crystal  system  method  remark  Fermi contact term for ⁶⁹Ga [MHz]  axial hyperfine coupling constant b of ⁶⁹Ga (with A∥ = a + 2b) [MHz]
monoclinic Ga$_2$O$_3$  O self-interstitial neighboring Ge substituting for Ga (O$_{\mathrm{i}}$–Ge$_{\mathrm{Ga}}$), charge 0, spin 1/2, on the Ga site with 4 O at a mean 1.84 Å, about C1 symmetry, nucleus: Ga with 5 O at 1.86 to 1.99 Å, 1.99 Å from the atom with the most spin  HSE  this charge is never the stable one; the isotropic part lacks core polarization  -52.3  2.08
alpha-GaN  Cd substituting for Ga neighboring Cd substituting for Ga (CdGa–CdGa), charge -1, spin 1/2, about Cs symmetry, nucleus: Ga with 4 N at 1.92 to 1.96 Å, 5.04 Å from the atom with the most spin, mean of 2 alike  PBEsol on HSE06 geometries  the isotropic part lacks core polarization  -10.8  1.17